RPBE on rescaled r2SCAN geometries run on Cu (Fm-3m), brittle cleavage along a (111) sheet of Pb solutes occupying Cu lattice sites, 4.52 Pb atoms/nm² (1 per 4 primitive surface cells), charge-neutral supercell, cleaved between atomic layers 2.06 Å apart (remark: not checked against measurements) finished: relaxed cleavage energy (sum over both faces) = 0.751 J m-2
RPBE on rescaled r2SCAN geometries run on Al (Fm-3m), brittle cleavage along a (111) sheet of Se solutes occupying Al lattice sites, 3.63 Se atoms/nm² (1 per 4 primitive surface cells), charge-neutral supercell, cleaved between atomic layers 2.30 Å apart (remark: not checked against measurements) finished: relaxed cleavage energy (sum over both faces) = 0.563 J m-2